Calculated properties

## encounter complex of Al(CH₃)₂Cl and (CH₃)₂NNH₂ in the gas-phase protolysis yielding Al(CH₃N(CH₃)NH)(CH₃)Cl and CH₄, singlet
ωB97X-D3(BJ) results
Al–C separation for the bond that undergoes scission in the reaction: 1.96 angstrom
aluminum-carbon bond order from Mayer analysis for the bond that the reaction breaks: 1.07
H–N separation for the bond that undergoes scission in the reaction: 1.02 angstrom
hydrogen-nitrogen bond order from Mayer analysis for the bond that the reaction breaks: 0.96
r(Al–N) for the bond made in the reaction: 2.04 angstrom
Mayer bond order of the new Al–N bond made by the reaction: 0.56

## the reactant complex of the gas-phase ligand exchange NiCp(NO) + AlCl3 → NiCl(NO) + AlCpCl2, singlet
ωB97X-D3(BJ) results
remark: spin-contaminated
r(Al–C) for the bond made in the reaction: 4.76 angstrom
Mayer bond order of the new Al–C bond made by the reaction: 0.00

## intermediate of the gas-phase ligand exchange Al(CH3)2Cl + Al(N(CH3)2)3 → Al(N(CH3)2)(CH3)Cl + Al(N(CH3)2)2(CH3), singlet, with both the old and the new bonds
ωB97X-D3(BJ) results
r(Al–C) for the bond made in the reaction: 2.14 angstrom
Mayer bond order of the new Al–C bond made by the reaction: 0.66

## intermediate of the gas-phase ligand exchange Ni(CH2CHCH2)Cp + Al(C2H5)3 → Ni(C2H5)Cp + Al(CH2CHCH2)(C2H5)2, singlet, with both the old and the new bonds
ωB97X-D3(BJ) results
r(Al–C) for the bond made in the reaction: 2.01 angstrom
Mayer bond order of the new Al–C bond made by the reaction: 0.94

## product complex of the gas-phase ligand exchange Sc(MeCp)3 + AlCl3 → Sc(MeCp)2Cl + Al(MeCp)Cl2, singlet
ωB97X-D3(BJ) results
r(Al–C) for the bond made in the reaction: 2.22 angstrom
Mayer bond order of the new Al–C bond made by the reaction: 2.17

## intermediate of the gas-phase ligand exchange TaCp(CO)4 + AlH3 → TaH(CO)4 + AlH2Cp, singlet, with both the old and the new bonds
ωB97X-D3(BJ) results
r(Al–C) for the bond made in the reaction: 2.13 angstrom
Mayer bond order of the new Al–C bond made by the reaction: 0.68

## the reactant complex of the gas-phase ligand exchange Sc(Me-amd)Cp2 + AlH3 → ScH(Me-amd)Cp + AlH2Cp, singlet; Me-amd: N,N'-dimethylacetamidinate
ωB97X-D3(BJ) results
r(Al–C) for the bond made in the reaction: 3.56 angstrom
Mayer bond order of the new Al–C bond made by the reaction: 0.00

## intermediate of the gas-phase ligand exchange TaH3Cp2 + AlH3 → TaH4Cp + AlH2Cp, singlet, with both the old and the new bonds
ωB97X-D3(BJ) results
r(Al–C) for the bond made in the reaction: 2.24 angstrom
Mayer bond order of the new Al–C bond made by the reaction: 1.76